Simulation summary

According to RPBE//rev-vdW-DF2, the surface reaction CHNH_ads → CNH_ads + H_ads on Al3Sc(111), Al/Sc termination has an energy barrier for the surface reaction from the adsorbed initial state of 1.65 eV.

At the r2SCAN+rVV10 level, the reaction Zn-O + H2O → Zn-OH + H-O of one molecule with one Zn-O bond in InGaZnO4 glass (at one 2.06 Å bond picked as typical, with the attacked Zn bonded to 5 O, and the leaving O to 1 Ga, 1 Zn and 2 In at angles of 95°, 104° and 125° to the bond, in the product) (remark: a learned potential made the glass; other bonds change too; the molecule falls apart with no barrier) shows a partial charge of the attacked zinc from Bader analysis of 1.26 e, a partial charge (Bader) on the leaving O of -1.33 e, a Bader charge of the molecule-derived O of -1.33 e and a net Bader charge on the transferring H of 0.65 e.

According to rev-vdW-DF2, the CCCCC/Ru(10-15) adsorption system (remark: this method missed its lab check) has a formation energy referenced to gas-phase CH4 and H2 of 6.62 eV.

According to ωB97M-V//ωB97X-D3(BJ), gaseous SCl2 (name: sulfur dichloride) has a sulfur 3p content of the orbital vacated by vertical electron removal of 63 %, a chlorine 3p content of the orbital vacated by vertical electron removal of 36 % and a hole-orbital RMS radius (vertical ionisation) of 1.7 Å.

According to DFT-r2SCAN, antipolar orthorhombic (Pbca) Hf0.5Zr0.5O2 with Ca on 9.38% of the cation sites and compensating vacancies on 4.69% of the O sites (stress-free, one quasi-random Zr15Hf14Ca3O61 cell) (remark: not checked against measurements; a more distorted form of the stress-free polar phase is lower) has an energy difference from the polar Pca2_1 phase, E − E(Pca2_1) of -36.1 meV per formula unit.

At the ωB97X-D3(BJ) level, gaseous Ru(allyl)Cl(CO)3⁻ (doublet, rearranged, anion of: (allyl)tricarbonylchlororuthenium) shows a Hirshfeld atomic charge of Ru of 0.26 e, a Hirshfeld atomic charge of Cl of -0.43 e, a net Hirshfeld spin population at the Ru site of 0.57 and a net Hirshfeld spin population at the Cl site of 0.06.

According to DFT-PBEsol, interstitial O at the dislocation whose line lies at 60° to its 1/2⟨110⟩ Burgers vector in Rh in Fm-3m (Burgers vector 1/2⟨110⟩, line along ⟨110⟩, glide plane (111), one defect per 8.0 Å of line) (remark: the same calculation in r2SCAN missed its lab check in other metals) has an E_b to the dislocation, positive if attractive of 1.41 eV.

According to ωB97M-V//r2SCAN+rVV10, the reaction O-H* + Ru(tmm)(CO)3 → O-Ru(CO)3(tmm·H)* (Ru(tmm)(CO)3 = tricarbonyl(trimethylenemethane)ruthenium) at a full inhibitor layer of 2,2,6,6-tetramethyl-3,5-heptanedione (enol) (bound by Hthd + OH* → C11H19O2* + H2O; 1.4 per nm²) on amorphous SiO2 surface with an OH density of 4.1 nm⁻² (1.45 nm² cell) (remark: not checked against measurements; one patch of a glass that a learned potential made; the reference layer relaxed to a lower form; the slab has a lower form) has an energy change of reaction from isolated reactants to adsorbed products of 0.35 eV.

According to HSE06 on r2SCAN geometries, an In atom (neighbours O at 2.04, 2.06, 2.09 and 2.10 Å; nearest metal In at 3.29 Å; 2.84 Å from the defect) at interstitial H (charge +1; as a hydroxyl; nearest metals In at 2.7 Å, In at 2.8 Å, In at 3.1 Å, In at 3.2 Å and In at 3.2 Å) in In2O3 in the amorphous phase (remark: such values missed their lab check, which had only other elements; a learned potential made the glass; includes a lasting rearrangement of the glass) has a C_Q(¹¹⁵In) of -242 MHz and an EFG asymmetry parameter η of 0.55.

At the DFT-HSE06 level, V_O with 2 N substituting for 2 adjacent O, near the amorphous SiO2/amorphous InGaZnO4 interface (1.3 Å into the amorphous InGaZnO4 from interface 1) (remark: one site in one model; the defect moves or rebonds away from this site) shows a total spin magnetic moment (q = +3) of 1 μB and a largest atomic Hirshfeld spin population, on N, charge state +3 of 0.69 μB.

According to ωB97M-V//ωB97X-D3(BJ), the gas-phase dissociative ionization e⁻ + Ru(allyl)(CO) → Ru(allyl) + CO⁺ + 2 e⁻ (remark: not checked against measurements) has a thermochemical threshold at 0 K of 16.19 eV.

At the DD-PBE0 on HSE06 geometries level, Au_Si in β-N4Si3 in P63/m (charge +1, spin 1, about C1 symmetry) shows a total gold spin population of 0.33 electrons, a total nitrogen spin population of 1.63 electrons and a total silicon spin population of 0.04 electrons.